Computed values

## low-density a-InGaZnO4 model with ρ = 5.53 g·cm⁻³, O atom (bonded to 2 Ga and 1 Zn; 3.05 Å from the defect) at an O vacancy (charge 0; the missing O was bonded to 2 Ga and 3 Zn; nearest metals Zn at 1.7 Å, Ga at 1.7 Å, Ga at 2.3 Å, Zn at 2.4 Å and Zn at 2.5 Å)
HSE06 on r2SCAN geometries results
remark: such values missed their lab check; a learned potential made the glass
quadrupole coupling C_Q of ¹⁷O: 4.91 MHz